1. CoAg in #156, alternating spin-up and spin-down (11-20) planes: DFT-LDA (remark: doubtful: it includes the strain energy of another functional's geometry) energy relative to the ferromagnetic start 213.6 meV per Co atom
2. antiperovskite Co<sub>3</sub>ZnN, ISPIN = 1: revPBE (remark: doubtful: it includes the strain energy of another functional's geometry) energy relative to the ferromagnetic start 59.17 meV per Co atom
3. LaCoO3 in Imma, no spin: DFT (PBE) energy relative to the ferromagnetic start 2.61 meV per Co atom
4. LiCdCoF6 in P-31c, no spin: DFT (PBE) (remark: doubtful) energy relative to the ferromagnetic start -74.76 meV per Co atom
5. TaWCo<sub>4</sub> in #216, alternating spin-up and spin-down (001) planes: DFT (PBE) energy relative to the ferromagnetic start 2.96 meV per Co atom
6. ordered Ta<sub>0.5</sub>Nb<sub>0.5</sub>Co<sub>2</sub> in #166, alternating spin-up and spin-down (11-20) planes: r2SCAN meta-GGA (remark: doubtful: it includes the strain energy of another functional's geometry) energy relative to the ferromagnetic start 66.22 meV per Co atom
7. cubic Laves phase HfCo<sub>2</sub>, ISPIN = 1: DFT (PBEsol) (remark: doubtful: it includes the strain energy of another functional's geometry) energy relative to the ferromagnetic start 5.39 meV per Co atom
8. ordered Co<sub>2</sub>Si<sub>0.75</sub>Ge<sub>0.25</sub> in #6, ISPIN = 1: DFT (PBE) (remark: doubtful: it includes the strain energy of another functional's geometry) energy relative to the ferromagnetic start 7.12 meV per Co atom
9. Co<sub>3</sub>CdN in #221, ISPIN = 1: DFT (PBEsol) energy relative to the ferromagnetic start 43.33 meV per Co atom
10. CoAl in #194, alternating spin-up and spin-down (0001) planes: DFT (PBE) (remark: doubtful: it includes the strain energy of another functional's geometry) energy relative to the ferromagnetic start -7.33 meV per Co atom
11. Na<sub>2</sub>CoGeO<sub>4</sub> in #31, ISPIN = 1: WC (remark: doubtful: it includes the strain energy of another functional's geometry) energy relative to the ferromagnetic start 1303 meV per Co atom
12. Ba<sub>2</sub>CoSi<sub>2</sub>O<sub>7</sub> in #113, ISPIN = 1: DFT (PBE) (remark: doubtful: it includes the strain energy of another functional's geometry) energy relative to the ferromagnetic start 1474 meV per Co atom
13. Pd4Co2Si3 in Amm2, spins alternating (010) planes: PW91 (remark: doubtful: it includes the strain energy of another functional's geometry) energy relative to the ferromagnetic start 11.79 meV per Co atom
14. CdCoF<sub>4</sub> in #65, alternating spin-up and spin-down (010) planes: rSCAN (remark: doubtful: it includes the strain energy of another functional's geometry) energy relative to the ferromagnetic start -5.67 meV per Co atom
15. SrY<sub>2</sub>CoO<sub>5</sub> in #71, ISPIN = 1: r2SCAN meta-GGA (remark: doubtful: it includes the strain energy of another functional's geometry) energy relative to the ferromagnetic start 1001 meV per Co atom
16. CoPdSi in #189, ISPIN = 1: r2SCAN meta-GGA (remark: doubtful: it includes the strain energy of another functional's geometry) energy relative to the ferromagnetic start 152.5 meV per Co atom
17. Co<sub>3</sub>Ag<sub>3</sub>Sn<sub>2</sub> in #160, alternating spin-up and spin-down (10-10) planes: WC (remark: doubtful: it includes the strain energy of another functional's geometry) energy relative to the ferromagnetic start -20.69 meV per Co atom
18. MgCo2 in P63/mmc, no spin: DFT-LDA energy relative to the ferromagnetic start 14.87 meV per Co atom
19. ordered Ba<sub>0.75</sub>Sr<sub>0.25</sub>CoO<sub>3</sub> in #6, alternating spin-up and spin-down (001) planes: DFT (PBE) (remark: doubtful: it includes the strain energy of another functional's geometry) energy relative to the ferromagnetic start -1.34 meV per Co atom
20. C15 ZrCo<sub>2</sub> in #227, alternating spin-up and spin-down (001) planes: rSCAN (remark: doubtful: it includes the strain energy of another functional's geometry) energy relative to the ferromagnetic start 91.90 meV per Co atom
21. β-Co, ISPIN = 1: DFT (PBE) (remark: doubtful: it includes the strain energy of another functional's geometry) energy relative to the ferromagnetic start 182.2 meV per Co atom
22. Ag<sub>2</sub>CoSnO<sub>4</sub> in #12, alternating spin-up and spin-down (110) planes: PW91+U (remark: doubtful: it includes the strain energy of another functional's geometry) energy relative to the ferromagnetic start -0.18 meV per Co atom
23. Co<sub>3</sub>Pd<sub>2</sub> in #139, alternating spin-up and spin-down (100) planes: DFT-LDA (remark: doubtful: it includes the strain energy of another functional's geometry) energy relative to the ferromagnetic start 134.7 meV per Co atom
24. Co<sub>2</sub>OS in #115, ISPIN = 1: PBE+U (remark: doubtful: it includes the strain energy of another functional's geometry) energy relative to the ferromagnetic start 242.6 meV per Co atom
25. L10 CoPt in P4/mmm, spins alternating (110) planes: DFT (PBEsol) (remark: doubtful: it includes the strain energy of another functional's geometry) energy relative to the ferromagnetic start 270.2 meV per Co atom
26. BaLaCo<sub>2</sub>O<sub>6</sub> in #123, alternating spin-up and spin-down (001) planes: DFT (PBE) (remark: doubtful: it includes the strain energy of another functional's geometry) energy relative to the ferromagnetic start 92.22 meV per Co atom
27. LiCoF4 in P21/c, spins alternating (001) planes: DFT (PBEsol) (remark: doubtful: it includes the strain energy of another functional's geometry) energy relative to the ferromagnetic start -108.2 meV per Co atom